Relaxed structures from a DFT study of one Re atom on free-standing monolayer 1T-HfS2 with one S vacancy in the upper face

They can include metastable forms and reference structures, such as a clean host or a free molecule. Learned potentials proposed many of the starting structures, and made any amorphous part.

A slab (Hf16ReS31, net moment 1 μB), relaxed in r2SCAN+rVV10:
48
Lattice="14.5334 0 0 -7.2667 12.5863 0 0 0 17" pbc="T T F"
S 5.332 11.409 6.699
S 0.133 2.14 7.102
S 10.712 2.169 7.099
S 7.23 8.252 7.194
S -5.354 11.616 7.157
S 1.728 11.565 7.212
S -1.827 5.222 7.289
S 3.638 8.304 7.273
S -3.635 8.371 7.285
S 0 8.372 7.317
S -1.816 11.584 7.338
S 3.638 2.12 7.408
S 7.202 2.127 7.389
S 1.879 5.219 7.361
S 5.439 5.242 7.432
S 9.052 5.216 7.354
Hf 12.721 0.947 8.108
Hf 7.223 10.582 8.291
Hf 3.681 10.542 8.438
Hf 1.793 1.037 8.695
Hf 9.114 1.048 8.68
Hf 10.903 4.132 8.719
Hf -0.008 4.17 8.683
Hf -1.831 7.317 8.739
Hf 9.06 7.365 8.725
Hf -3.646 10.471 8.71
Hf 0.006 10.479 8.742
Hf 1.818 7.362 8.771
Hf 5.486 7.39 8.751
Hf 5.448 1.034 8.852
Hf 3.623 4.208 8.892
Hf 7.271 4.197 8.855
S 12.774 2.835 9.947
S 8.947 9.549 9.999
S 3.765 12.559 9.979
S 10.891 6.255 10.149
S 1.909 9.503 10.08
S 5.519 9.763 10.061
S 1.73 3.066 10.202
S 9.136 3.098 10.204
S -0.016 6.243 10.156
S 3.648 6.361 10.24
S 7.267 6.361 10.232
S -1.838 9.431 10.156
Re 6.151 12.107 10.155
S -3.735 12.553 10.187
S 0.049 12.565 10.193
S 5.454 3.14 10.301

A slab (Hf16ReS31, net moment 1 μB), relaxed in r2SCAN+rVV10:
48
Lattice="14.5334 0 0 -7.2667 12.5863 0 0 0 17" pbc="T T F"
S -0.162 2.287 6.719
S 3.848 2.227 7.01
S -5.497 11.253 6.956
S 1.821 5.277 7.248
S 5.471 11.397 7.234
S 10.852 2.15 7.282
S 5.506 5.316 7.349
S 8.948 5.302 7.296
S -3.687 8.285 7.333
S -1.827 11.53 7.294
S 1.794 11.523 7.334
S 7.222 2.112 7.363
S -1.873 5.196 7.353
S -0.034 8.355 7.364
S 3.623 8.376 7.379
S 7.25 8.43 7.437
Hf 1.737 1.01 7.756
Hf 12.858 1.001 8.395
Hf 0.026 4.065 8.59
Hf 3.608 4.196 8.602
Hf 10.664 4.284 8.569
Hf -3.66 10.446 8.601
Hf 5.332 1.049 8.705
Hf 9.09 1.036 8.753
Hf 7.157 4.168 8.838
Hf -1.834 7.283 8.812
Hf 1.804 7.334 8.8
Hf -0.018 10.479 8.775
Hf 3.651 10.514 8.79
Hf 7.338 10.755 8.832
Hf 5.453 7.404 8.852
Hf 8.999 7.428 8.857
S 3.158 0.059 9.843
S 1.873 2.963 9.91
Re 0.657 0.835 9.987
S 10.998 0.063 10.068
S -0.021 6.127 10.136
S -1.893 9.449 10.15
S 7.184 0.019 10.153
S 5.357 3.102 10.187
S 9.118 3.159 10.177
S 3.599 6.218 10.181
S 10.868 6.196 10.196
S 1.795 9.437 10.21
S -5.422 9.527 10.213
S 5.491 9.552 10.225
S -1.157 2.498 10.276
S 7.236 6.282 10.281

A slab (Hf16ReS31, net moment 1 μB), relaxed in r2SCAN+rVV10:
48
Lattice="14.5334 0 0 -7.2667 12.5863 0 0 0 17" pbc="T T F"
Re 5.414 9.356 6.689
S 3.786 2.188 7.249
S 10.751 2.17 7.226
S 7.386 8.21 7.167
S 3.473 8.299 7.286
S 5.511 11.608 7.268
S 0.017 2.04 7.416
S 7.27 2.114 7.405
S -1.828 5.243 7.404
S 1.814 5.231 7.406
S 5.465 5.244 7.383
S 9.086 5.208 7.389
S -3.62 8.394 7.39
S -0.026 8.375 7.391
S -1.827 11.544 7.405
S 1.803 11.532 7.359
S -5.554 11.578 7.48
Hf 12.455 1.167 8.508
Hf 2.089 1.222 8.563
Hf 7.212 10.188 8.621
Hf 3.708 10.449 8.73
Hf 9.025 1.013 8.835
Hf 0.008 4.209 8.823
Hf 9.063 7.322 8.836
Hf -1.827 7.354 8.831
Hf 5.439 7.395 8.758
Hf -3.639 10.477 8.835
Hf 0.022 10.463 8.801
Hf 5.527 1.046 8.856
Hf 7.268 4.221 8.88
Hf 3.68 4.307 8.868
Hf 10.861 4.266 8.867
Hf 1.824 7.369 8.865
S 10.991 0.025 10.147
S 3.569 0.052 10.196
S 12.702 3.02 10.163
S 1.831 3.075 10.201
S 9.024 9.439 10.214
S 1.838 9.469 10.246
S 9.089 3.124 10.271
S 5.447 3.152 10.282
S -0.009 6.274 10.273
S 3.644 6.33 10.299
S 7.242 6.316 10.262
S 10.887 6.296 10.303
S -1.83 9.452 10.27
S 5.48 9.494 10.311
S 0.012 12.564 10.307

A slab (Hf16ReS31, net moment 1 μB), relaxed in r2SCAN+rVV10:
48
Lattice="14.5334 0 0 -7.2667 12.5863 0 0 0 17" pbc="T T F"
Re 14.531 0.001 6.823
S -0.002 2.289 7.038
S -5.287 11.444 7.038
S 5.283 11.443 7.038
S 3.739 2.161 7.101
S 10.79 2.161 7.1
S 7.264 8.267 7.1
S 7.264 2.114 7.267
S 5.461 5.238 7.267
S 9.068 5.238 7.267
S -1.84 5.283 7.259
S 1.836 5.283 7.259
S -3.614 8.355 7.259
S -0.002 8.392 7.288
S 3.609 8.355 7.259
S -1.776 11.538 7.259
S 1.771 11.538 7.259
Hf 1.977 1.144 8.392
Hf 12.552 1.144 8.391
Hf 7.265 10.302 8.391
Hf 5.484 1.036 8.698
Hf 9.045 1.036 8.698
Hf -0.002 4.192 8.659
Hf 3.638 4.235 8.698
Hf 10.892 4.235 8.697
Hf -1.815 7.346 8.727
Hf 1.81 7.346 8.728
Hf 5.418 7.319 8.698
Hf 9.111 7.319 8.697
Hf -3.64 10.492 8.658
Hf -0.002 10.485 8.727
Hf 3.635 10.492 8.659
Hf 7.265 4.197 8.751
S 3.532 0.041 10.03
S 10.997 0.041 10.029
S 1.799 3.042 10.03
S 12.73 3.042 10.029
S 5.532 9.507 10.029
S 8.997 9.507 10.029
S 5.43 3.137 10.135
S 9.099 3.137 10.134
S -0.002 6.253 10.145
S 7.265 6.315 10.134
S -1.855 9.462 10.145
S 1.85 9.462 10.146
S 7.265 0.016 10.177
S 3.644 6.287 10.177
S 10.885 6.287 10.176

A slab (Hf16ReS31, net moment 3 μB), relaxed in r2SCAN+rVV10:
48
Lattice="14.5334 0 0 -7.2667 12.5863 0 0 0 17" pbc="T T F"
S -5.027 11.784 6.653
S 7.135 8.009 6.928
S 0.064 2.205 7.016
S 5.396 11.562 7.136
S 10.813 2.148 7.238
S -1.88 5.272 7.215
S -3.737 8.418 7.189
Hf 7.59 10.406 7.246
S 3.702 2.111 7.281
S 9.027 5.182 7.285
S 1.869 5.262 7.255
S 3.663 8.332 7.252
S -0.002 8.432 7.259
S -1.722 11.61 7.261
S 7.314 2.076 7.36
S 5.461 5.158 7.379
S 1.847 11.534 7.357
Hf 1.761 0.989 8.444
Hf 12.823 1.2 8.427
Hf -3.584 10.577 8.495
Hf 0.009 4.252 8.59
Hf 8.972 7.282 8.564
Hf -1.845 7.366 8.621
Hf 10.892 4.211 8.736
Hf 1.773 7.334 8.714
Hf 3.693 10.362 8.717
Hf 5.468 1.057 8.795
Hf 9.117 1.057 8.754
Hf 3.622 4.17 8.763
Hf 7.232 4.163 8.846
Hf 5.4 7.349 8.787
Hf 0.055 10.496 8.767
Re 6.354 11.271 9.348
S 8.496 9.944 9.485
S 1.721 2.999 10.011
S -1.762 3.131 10.037
S -1.961 9.486 10.046
S -3.803 12.55 10.034
S -0.069 6.293 10.109
S 10.817 6.392 10.066
S 4.189 12.449 10.086
S 9.155 3.115 10.225
S 3.577 6.265 10.176
S 7.321 6.356 10.18
S 1.804 9.41 10.176
S 0.043 12.58 10.222
S 5.417 3.127 10.257
S 5.299 9.298 10.348

A slab (Hf16ReS31, net moment 3 μB), relaxed in r2SCAN+rVV10:
48
Lattice="14.5334 0 0 -7.2667 12.5863 0 0 0 17" pbc="T T F"
S -6.131 11.706 6.67
S -0.307 2.196 6.849
Hf 3.219 0.21 7.021
S 4.045 2.433 6.956
S -1.921 5.266 7.238
S 1.832 5.274 7.223
S 5.226 11.51 7.229
S 10.766 2.128 7.292
S 7.265 8.454 7.328
S -1.899 11.511 7.335
S 7.324 2.151 7.374
S 5.482 5.33 7.371
S 9.033 5.283 7.361
S -3.63 8.411 7.357
S -0.028 8.415 7.36
S 3.614 8.416 7.361
S 1.743 11.58 7.399
Re 1.025 0.998 8.424
Hf 12.775 1.084 8.526
Hf 0.038 3.983 8.506
Hf 7.241 10.721 8.585
Hf 3.598 4.221 8.703
Hf 1.796 7.3 8.738
Hf 5.546 1.21 8.77
Hf 10.907 4.175 8.765
Hf 7.264 4.269 8.838
Hf -1.74 7.161 8.766
Hf 5.429 7.424 8.78
Hf 9.024 7.367 8.763
Hf 0.077 10.474 8.835
Hf 3.637 10.534 8.825
Hf 9.127 1.085 8.892
Hf -3.472 10.213 8.958
S 3.12 0.034 9.465
S 1.734 2.793 9.838
S -1.778 3.091 10.082
S 0.029 6.143 10.124
S -5.543 9.599 10.12
S 7.198 0.026 10.24
S 10.993 0.057 10.196
S 5.386 3.192 10.239
S -3.642 6.306 10.191
S 3.616 6.265 10.187
S 1.792 9.415 10.241
S 5.516 9.579 10.162
S 9.08 3.204 10.266
S 7.256 6.372 10.258
S -1.755 9.363 10.33

A slab (Hf16ReS31, net moment 3 μB), relaxed in r2SCAN+rVV10:
48
Lattice="14.5334 0 0 -7.2667 12.5863 0 0 0 17" pbc="T T F"
S -0.84 2.34 6.636
S 4.314 2.274 6.824
S 1.786 5.258 6.997
S -5.505 11.334 7.072
S 5.524 11.668 7.12
S -2.047 5.352 7.17
S 3.675 8.409 7.16
S -0.084 8.454 7.231
S 10.61 2.22 7.327
S 5.541 5.303 7.26
S 7.269 8.436 7.339
S 1.761 11.656 7.316
S 8.986 5.324 7.414
S -3.677 8.476 7.445
S 7.352 2.14 7.462
S -1.973 11.632 7.496
Re 0.33 0.593 7.635
Hf 2.998 0.629 7.962
Hf -0.117 4.058 8.252
Hf 3.591 4.089 8.326
Hf 1.793 7.3 8.521
Hf 3.69 10.556 8.528
Hf 12.49 1.218 8.628
Hf -1.773 7.261 8.718
Hf 5.37 7.358 8.721
Hf 0.085 10.486 8.715
Hf 7.237 10.547 8.687
Hf 10.811 4.278 8.809
Hf 7.211 4.248 8.898
Hf 9.011 7.372 8.861
Hf 5.75 1.114 9.032
Hf 9.107 1.128 8.967
S 1.569 2.343 8.986
Hf -3.497 10.301 9.095
S 0.053 6.111 9.938
S -1.744 3.213 10.046
S 3.529 6.158 9.951
S 1.895 9.395 10.007
S 5.4 9.523 10.083
S 3.684 0.016 10.224
S 5.232 3.26 10.164
S -3.63 6.352 10.24
S 3.713 12.529 10.181
S 9.079 3.25 10.349
S 7.173 6.379 10.281
S -1.667 9.342 10.301
S 8.965 9.567 10.276
S 0.107 12.468 10.364

A slab (Hf16ReS31, net moment 3 μB), relaxed in r2SCAN+rVV10:
48
Lattice="14.5334 0 0 -7.2667 12.5863 0 0 0 17" pbc="T T F"
S 5.185 11.564 6.718
S 7.241 8.122 7.012
S -5.245 11.704 6.955
S 0.113 2.132 7.233
S 3.587 8.352 7.25
S 10.81 2.095 7.282
S 7.13 2.168 7.297
S -1.836 5.253 7.335
S -3.652 8.386 7.295
S -1.772 11.618 7.334
S 3.571 2.075 7.438
S 5.396 5.142 7.351
S 1.804 5.243 7.38
S 9.028 5.258 7.364
S -0.006 8.42 7.365
S 1.81 11.592 7.355
Hf 7.243 10.56 7.753
Hf 12.809 0.932 8.394
Hf 8.869 1.191 8.57
Hf 5.416 7.345 8.605
Hf -3.63 10.515 8.603
Hf 3.741 10.512 8.59
Hf 9.004 7.426 8.706
Hf 1.602 0.836 8.831
Hf -0.034 4.148 8.79
Hf 10.894 4.179 8.754
Hf 7.215 4.286 8.84
Hf -1.837 7.344 8.775
Hf 1.797 7.338 8.801
Hf 0.023 10.515 8.813
Hf 5.313 1.06 8.858
Hf 3.561 4.144 8.853
S 8.774 9.804 9.843
S 5.615 9.463 9.914
Re 6.852 11.58 9.984
S 12.691 3.011 10.068
S 1.93 9.523 10.137
S 7.315 0.058 10.198
S 1.72 3.036 10.226
S 9.07 3.092 10.178
S -0.028 6.295 10.211
S 3.661 6.342 10.182
S 10.822 6.337 10.154
S 7.24 6.378 10.189
S -1.883 9.483 10.151
S -3.716 12.501 10.214
S 5.425 3.16 10.282
S 4.506 12.321 10.275

A slab (Hf16ReS31, net moment 3 μB), relaxed in r2SCAN+rVV10:
48
Lattice="14.5334 0 0 -7.2667 12.5863 0 0 0 17" pbc="T T F"
S -0.157 2.316 6.718
S 3.853 2.256 7.013
S -5.492 11.278 6.955
S 1.827 5.305 7.249
S 5.476 11.424 7.233
S 10.857 2.178 7.282
S 8.955 5.329 7.298
S -3.681 8.313 7.335
S -1.822 11.557 7.295
S 1.799 11.551 7.334
S 7.227 2.14 7.364
S -1.867 5.224 7.355
S 5.512 5.343 7.35
S -0.029 8.382 7.365
S 3.628 8.404 7.379
S 7.256 8.458 7.437
Hf 1.742 1.034 7.753
Hf 12.863 1.029 8.394
Hf 0.033 4.091 8.59
Hf 3.614 4.225 8.605
Hf 10.67 4.311 8.571
Hf -3.655 10.473 8.603
Hf 5.336 1.077 8.707
Hf 9.094 1.063 8.754
Hf 7.163 4.195 8.84
Hf -1.828 7.31 8.814
Hf 1.81 7.362 8.8
Hf -0.013 10.507 8.775
Hf 3.656 10.542 8.789
Hf 7.343 10.783 8.831
Hf 5.458 7.432 8.852
Hf 9.005 7.456 8.858
S 3.162 0.087 9.843
S 1.879 2.994 9.915
Re 0.665 0.863 9.985
S 11.004 0.091 10.067
S -0.015 6.155 10.137
S 7.189 0.047 10.155
S 5.363 3.129 10.189
S 9.123 3.186 10.179
S 3.605 6.247 10.182
S 10.874 6.224 10.198
S -1.887 9.477 10.152
S 1.801 9.465 10.211
S -5.417 9.556 10.214
S 5.496 9.58 10.225
S -1.15 2.524 10.275
S 7.242 6.31 10.282

A slab (Hf16ReS31, net moment 3 μB), relaxed in r2SCAN+rVV10:
48
Lattice="14.5334 0 0 -7.2667 12.5863 0 0 0 17" pbc="T T F"
S 3.877 2.269 6.909
S 10.683 2.269 6.909
S -5.393 11.376 6.939
S 5.419 11.376 6.939
S 7.28 2.201 7.069
S -1.78 11.534 7.051
S 1.806 11.534 7.051
S 0.013 2.045 7.204
S -1.789 5.231 7.179
S 1.814 5.231 7.179
S 5.473 5.325 7.202
S 9.086 5.324 7.202
S -3.612 8.331 7.156
S 0.013 8.32 7.156
S 3.637 8.331 7.157
S 7.28 8.508 7.263
Hf 2.143 0.938 8.065
Hf 12.417 0.936 8.066
Hf 5.534 1.079 8.475
Hf 9.026 1.078 8.475
Hf -3.57 10.443 8.508
Hf 3.596 10.442 8.509
Hf 0.013 10.461 8.47
Hf 0.014 4.144 8.648
Hf 3.648 4.189 8.582
Hf 10.912 4.188 8.583
Hf 7.28 4.268 8.615
Hf -1.806 7.295 8.632
Hf 1.832 7.296 8.632
Hf 5.498 7.418 8.638
Hf 9.063 7.418 8.638
Hf 7.279 10.831 8.633
Re 0.013 1.223 9.518
S 3.656 0.036 9.824
S 10.902 0.036 9.825
S 7.28 0 9.926
S 1.856 2.943 9.911
S 12.704 2.943 9.912
S 5.468 3.118 9.993
S 9.091 3.118 9.994
S -1.788 9.468 9.98
S 1.813 9.468 9.981
S -5.443 9.611 9.995
S 5.469 9.611 9.995
S 0.013 6.245 10.076
S -3.625 6.285 10.054
S 3.651 6.285 10.054
S 7.28 6.329 10.091

A slab (Hf16ReS31, net moment 3 μB), relaxed in r2SCAN+rVV10:
48
Lattice="14.5334 0 0 -7.2667 12.5863 0 0 0 17" pbc="T T F"
S -0.129 2.258 6.939
S 3.887 2.253 6.908
S 7.29 8.148 6.909
S 5.276 11.623 6.938
S 5.53 5.234 7.068
S 1.815 5.308 7.051
S 3.608 8.414 7.051
S 7.331 2.108 7.202
S 9.138 5.238 7.203
S -1.875 5.323 7.158
S -3.648 8.453 7.181
S -0.072 8.468 7.157
S -5.506 11.605 7.206
S -1.847 11.572 7.18
S 1.75 11.601 7.157
S 10.991 2.081 7.264
Hf 1.866 1.418 8.063
Hf 7.001 10.316 8.064
Hf -0.025 4.304 8.509
Hf 3.686 4.283 8.474
Hf 5.429 7.308 8.474
Hf 1.783 7.397 8.469
Hf 3.557 10.511 8.511
Hf 13.009 0.917 8.635
Hf 5.435 1.094 8.582
Hf 9.157 1.083 8.638
Hf 7.32 4.201 8.615
Hf 10.94 4.168 8.64
Hf -1.869 7.405 8.633
Hf 9.065 7.386 8.584
Hf -0.049 10.556 8.632
Hf -3.687 10.555 8.652
Re -6.226 12.021 9.517
S 1.843 3.178 9.823
S 5.466 9.454 9.824
S 3.459 0.166 9.911
S 3.623 6.334 9.925
S 8.882 9.564 9.912
S -1.681 3.098 9.996
S 5.417 3.207 9.993
S 0.023 6.335 9.981
S 7.228 6.345 9.993
S 1.822 9.453 9.981
S 3.774 12.547 9.995
S 7.251 0.05 10.053
S 9.104 3.17 10.092
S -3.654 6.335 10.054
S -1.867 9.505 10.078
